- BaAsSe2 (C2, monoclinic): r2SCAN and r2SCAN+rVV10 (remark: signs depend on the cell's orientation) electro-optic coefficient r41 -2.14 pm/V, electro-optic coefficient r22 -1.78 pm/V, electro-optic coefficient r61 1.47 pm/V, electro-optic coefficient r52 -1.41 pm/V, electro-optic coefficient r43 1.15 pm/V, electro-optic coefficient r32 -0.90 pm/V